V2Se3 (R-3c) by DFT (r2SCAN) (remark: not the ground state; doubtful) -> volumetric mass density 6.088 g/cm3, ⟨dNN⟩ 2.473 Å, unit cell dimension a 6.182 Å, c-axis lattice parameter 16.75 Å, average distance from the Se site to its 4 nearest neighbors 2.504 Å
YIr3B2 (#191) by DFT (PBEsol) -> volumetric mass density 14.42 g/cm3, ⟨dNN⟩ 2.360 Å, unit cell dimension a 5.410 Å, c-axis lattice parameter 3.121 Å, average distance from the Y site to its 20 nearest neighbors 3.123 Å
LaIr2 (#227) by DFT (PBEsol) -> volumetric mass density 15.60 g/cm3, ⟨dNN⟩ 2.856 Å, unit cell dimension a 7.638 Å, average distance from the La site to its 16 nearest neighbors 3.202 Å; vs experiment: a = 7.688 Å (C15 Cu2Mg type)
Rh4Pt (#87) by DFT (r2SCAN) -> volumetric mass density 14.37 g/cm3, ⟨dNN⟩ 2.685 Å, unit cell dimension a 6.053 Å, c-axis lattice parameter 3.828 Å, average distance from the Pt site to its 12 nearest neighbors 2.712 Å
SnAlF5 (#71) by hybrid DFT (HSE06) -> volumetric mass density 3.802 g/cm3, ⟨dNN⟩ 1.880 Å, unit cell dimension a 3.744 Å, b lattice parameter 6.858 Å, c-axis lattice parameter 8.188 Å, average distance from the Sn site to its 2 nearest neighbors 2.325 Å
HfZr3Ga4Sb4 (#107) by DFT (r2SCAN) -> volumetric mass density 7.767 g/cm3, ⟨dNN⟩ 2.852 Å, unit cell dimension a 5.562 Å, c-axis lattice parameter 16.83 Å, average distance from the Zr site to its 9 nearest neighbors 2.962 Å
VWS3Se (#156) by r²SCAN+D3(BJ) -> volumetric mass density 6.183 g/cm3, ⟨dNN⟩ 2.397 Å, unit cell dimension a 3.200 Å, c-axis lattice parameter 12.41 Å, average distance from the V site to its 6 nearest neighbors 2.406 Å
LaAl2SiSn (P3m1) by DFT (r2SCAN) -> volumetric mass density 4.609 g/cm3, ⟨dNN⟩ 2.681 Å, unit cell dimension a 4.428 Å, c-axis lattice parameter 7.208 Å, average distance from the La site to its 6 nearest neighbors 3.215 Å
InGaBr6 (#5) by r²SCAN+D3(BJ) -> volumetric mass density 4.659 g/cm3, ⟨dNN⟩ 2.564 Å, unit cell dimension a 6.590 Å, b lattice parameter 11.42 Å, c-axis lattice parameter 6.642 Å, cell angle beta (conventional cell) 108.8 °
Zr3VCo2 (Fmm2) by DFT (r2SCAN) -> volumetric mass density 7.339 g/cm3, ⟨dNN⟩ 2.626 Å, unit cell dimension a 5.290 Å, b lattice parameter 8.629 Å, c-axis lattice parameter 8.773 Å, V–neighbour distance averaged over the 15 closest atoms 3.056 Å
MoAl2 (Pmmn) by DFT (r2SCAN) -> volumetric mass density 5.414 g/cm3, ⟨dNN⟩ 2.693 Å, unit cell dimension a 3.293 Å, b lattice parameter 3.296 Å, c-axis lattice parameter 8.474 Å, average distance from the Mo site to its 12 nearest neighbors 2.826 Å
Cd5S2SeTe2 (#160) by DFT (r2SCAN) -> volumetric mass density 5.349 g/cm3, ⟨dNN⟩ 2.647 Å, unit cell dimension a 4.387 Å, c-axis lattice parameter 53.68 Å, average distance from the Cd site to its 4 nearest neighbors 2.691 Å
Cs2GeF4Br2 (#139) by hybrid DFT (HSE06) -> volumetric mass density 3.555 g/cm3, ⟨dNN⟩ 2.236 Å, unit cell dimension a 7.505 Å, c-axis lattice parameter 9.524 Å, Cs–neighbour distance averaged over the 4 closest atoms 3.079 Å
Mg3Pt6Co2Ni (#12) by DFT (r2SCAN) -> volumetric mass density 13.74 g/cm3, ⟨dNN⟩ 2.651 Å, unit cell dimension a 8.072 Å, b lattice parameter 7.224 Å, c-axis lattice parameter 6.217 Å, cell angle beta (conventional cell) 108.8 °
Ta3W2Cu (P4/mmm) by DFT (r2SCAN) -> volumetric mass density 16.60 g/cm3, ⟨dNN⟩ 2.752 Å, unit cell dimension a 3.241 Å, c-axis lattice parameter 9.277 Å, average distance from the Cu site to its 8 nearest neighbors 2.735 Å
AgIrS2 (#164) by DFT (r2SCAN) -> volumetric mass density 8.625 g/cm3, ⟨dNN⟩ 2.509 Å, unit cell dimension a 3.634 Å, c-axis lattice parameter 6.129 Å, average distance from the Ag site to its 8 nearest neighbors 2.887 Å
Hf3RuGa2 (#123) by DFT (r2SCAN) -> volumetric mass density 12.12 g/cm3, ⟨dNN⟩ 2.841 Å, unit cell dimension a 3.422 Å, c-axis lattice parameter 9.078 Å, average distance from the Ga site to its 8 nearest neighbors 2.864 Å
Mg3Se2Te (#44) by DFT (r2SCAN) -> volumetric mass density 3.469 g/cm3, ⟨dNN⟩ 2.610 Å, unit cell dimension a 4.332 Å, b lattice parameter 12.99 Å, c-axis lattice parameter 6.097 Å, average distance from the Mg site to its 4 nearest neighbors 2.652 Å
Rb4SiCN4 (#12) by DFT (r2SCAN) -> volumetric mass density 3.176 g/cm3, ⟨dNN⟩ 2.013 Å, unit cell dimension a 12.44 Å, b lattice parameter 6.095 Å, c-axis lattice parameter 6.089 Å, cell angle beta (conventional cell) 97.15 °
ScGa5N6 (#156) by DFT (r2SCAN) -> volumetric mass density 5.569 g/cm3, ⟨dNN⟩ 1.961 Å, unit cell dimension a 3.231 Å, c-axis lattice parameter 15.76 Å, average distance from the Ga site to its 4 nearest neighbors 1.962 Å
AuHg2GaS4 (I-42m) by DFT (r2SCAN) -> volumetric mass density 7.024 g/cm3, ⟨dNN⟩ 2.392 Å, unit cell dimension a 5.766 Å, c-axis lattice parameter 11.32 Å, average distance from the Au site to its 4 nearest neighbors 2.520 Å
HfNb2 (#189) by DFT (r2SCAN) -> volumetric mass density 10.26 g/cm3, ⟨dNN⟩ 2.935 Å, unit cell dimension a 5.143 Å, c-axis lattice parameter 5.149 Å, average distance from the Nb site to its 12 nearest neighbors 3.029 Å
MgZn3Si2S8 (#166) by DFT (r2SCAN) -> volumetric mass density 3.502 g/cm3, ⟨dNN⟩ 2.260 Å, unit cell dimension a 7.116 Å, c-axis lattice parameter 17.29 Å, Mg–neighbour distance averaged over the 6 closest atoms 2.533 Å, Zn–neighbour distance averaged over the 6 closest atoms 2.507 Å
Li2PbSnCl6 (#146) by DFT (r2SCAN) -> volumetric mass density 3.700 g/cm3, ⟨dNN⟩ 2.539 Å, unit cell dimension a 6.949 Å, c-axis lattice parameter 17.78 Å, average distance from the Li site to its 6 nearest neighbors 2.580 Å
ScHfN2 (#166) by DFT (r2SCAN) -> volumetric mass density 9.104 g/cm3, ⟨dNN⟩ 2.248 Å, unit cell dimension a 3.188 Å, c-axis lattice parameter 15.63 Å, shortest interatomic distance involving Sc 2.270 Å
Pt2Ag3Au3 (Fmmm) by DFT (r2SCAN) -> volumetric mass density 16.17 g/cm3, ⟨dNN⟩ 2.845 Å, unit cell dimension a 7.984 Å, b lattice parameter 8.112 Å, c-axis lattice parameter 8.276 Å, Ag–neighbour distance averaged over the 12 closest atoms 2.872 Å
Cs3Au2Cl (#71) by hybrid DFT (HSE06) -> volumetric mass density 4.711 g/cm3, ⟨dNN⟩ 3.594 Å, unit cell dimension a 5.132 Å, b lattice parameter 7.302 Å, c-axis lattice parameter 15.58 Å, average distance from the Cl site to its 6 nearest neighbors 3.572 Å
BaIrSiO6 (#149) by DFT (r2SCAN) -> volumetric mass density 6.047 g/cm3, ⟨dNN⟩ 1.906 Å, unit cell dimension a 4.977 Å, c-axis lattice parameter 5.808 Å, average distance from the Si site to its 6 nearest neighbors 1.793 Å
Mg2CdO3 (Immm) by DFT (r2SCAN) -> volumetric mass density 4.757 g/cm3, ⟨dNN⟩ 1.959 Å, unit cell dimension a 3.001 Å
TaAs2 (P6422) by DFT (PBEsol) -> volumetric mass density 11.18 g/cm3, ⟨dNN⟩ 2.772 Å, unit cell dimension a 4.834 Å, c-axis lattice parameter 7.285 Å, average distance from the As site to its 14 nearest neighbors 2.975 Å; vs experiment: TaAs2 (NbAs2 type, C2/m): density = 10.34 g/cm³ (X-ray density, X-ray diffraction)
ZrSn7O16 (#1) by DFT (r2SCAN) -> volumetric mass density 7.410 g/cm3, ⟨dNN⟩ 2.072 Å, unit cell dimension a 5.083 Å, b lattice parameter 5.181 Å, c-axis lattice parameter 10.03 Å, Zr–neighbour distance averaged over the 7 closest atoms 2.160 Å
CuYIn (#194) by DFT (PBEsol) -> volumetric mass density 7.101 g/cm3, ⟨dNN⟩ 2.804 Å, unit cell dimension a 4.556 Å, c-axis lattice parameter 6.954 Å, average distance from the In site to its 10 nearest neighbors 3.029 Å